At the DD-PBE0 on HSE06 geometries level, Ga on Si's site in β-Si3N4 (space group P63/m) (charge 0, spin 1/2, about Cs symmetry, nucleus: Si with 4 N at 1.73 to 1.74 Å, 3.35 Å from the atom with the most spin, mean of 4 alike) (remark: the isotropic part lacks core polarization) shows an A_iso(²⁹Si) of 4.39 MHz and an anisotropic ²⁹Si hyperfine constant b (A∥ = a + 2b) of -0.50 MHz.

According to PBEsol on HSE06 geometries, substitutional Cl on the C site in 4H-SiC (space group P63mc, #186) (4H polytype, charge +2, spin 1/2, on the hexagonal site of C, about Cs symmetry, nucleus: Si with 4 C at 1.87 to 1.90 Å, 3.15 Å from the atom with the most spin, mean of 2 alike) (remark: the isotropic part lacks core polarization) has an A_iso(²⁹Si) of -23.8 MHz and an anisotropic ²⁹Si hyperfine constant b (A∥ = a + 2b) of -1.40 MHz.

At the r2SCAN on HSE06 geometries level, substitutional B on the Si site complexed with substitutional Al on the Si site in α-quartz SiO2 (space group P3221, #154) (charge -1, spin 1/2, about C1 symmetry, nucleus: Si with 4 O at 1.59 to 1.63 Å, 3.24 Å from the atom with the most spin) (remark: HSE06, which gave the structure, may spread the hole too far; the isotropic part lacks core polarization) shows an A_iso(²⁹Si) of 2.89 MHz and an anisotropic ²⁹Si hyperfine constant b (A∥ = a + 2b) of -0.42 MHz.

At the PBEsol on HSE06 geometries level, the Ta interstitial in diamond cubic Si (space group Fd-3m, #227) (charge +1, spin 1, about C3v symmetry, nucleus: Si with 4 Si at 2.33 to 2.46 Å and 1 Ta at 2.44 Å, 2.44 Å from the atom with the most spin) (remark: the ground state is unsure; sensitive to the k-mesh; the isotropic part lacks core polarization) shows an A_iso(²⁹Si) of 3.40 MHz and an anisotropic ²⁹Si hyperfine constant b (A∥ = a + 2b) of 0.40 MHz.

According to DD-PBE0 on HSE06 geometries, a vacancy of Si in zinc-blende SiGe (space group F-43m) (an ordered alloy, charge -2, spin 1, about C3v symmetry, nucleus: Si with 4 Ge at 2.40 to 2.41 Å, 6.22 Å from the atom with the most spin, mean of 6 alike) (remark: the ground state is unsure; the isotropic part lacks core polarization) has an A_iso(²⁹Si) of -4.86 MHz and an anisotropic ²⁹Si hyperfine constant b (A∥ = a + 2b) of -1.08 MHz.

According to PBEsol on HSE06 geometries, an O monovacancy complexed with substitutional C on the N site in sinoite (Si2N2O) (charge 0, spin 1/2, about C1 symmetry, nucleus: Si with 1 O at 1.63 Å and 3 N at 1.71 to 1.73 Å, 4.43 Å from the atom with the most spin) (remark: the isotropic part lacks core polarization) has an A_iso(²⁹Si) of -7.30 MHz and an anisotropic ²⁹Si hyperfine constant b (A∥ = a + 2b) of -0.70 MHz.